{"compound": "Ba4LaMn3O12", "space_group": "R-3m", "method": "r2SCAN+U", "mean Bader charge (Ba) [e]": 1.61, "mean Bader charge (La) [e]": 2.11, "mean Bader charge (Mn) [e]": 1.97, "mean Bader charge (O) [e]": -1.21}
{"compound": "ScHfCuGa", "space_group": "F-43m", "method": "DFT (r2SCAN)", "mean Bader charge (Sc) [e]": 1.45, "mean Bader charge (Hf) [e]": 1.13, "mean Bader charge (Cu) [e]": -1.13, "mean Bader charge (Ga) [e]": -1.46}
{"compound": "Cr2SiO4", "space_group": "Fddd", "method": "r2SCAN+U", "mean Bader charge (Cr) [e]": 1.45, "mean Bader charge (Si) [e]": 3.31, "mean Bader charge (O) [e]": -1.56}
{"compound": "Ni4Zn3In", "space_group": "R-3m", "method": "DFT (r2SCAN)", "mean Bader charge (Ni) [e]": -0.27, "mean Bader charge (Zn) [e]": 0.23, "mean Bader charge (In) [e]": 0.39}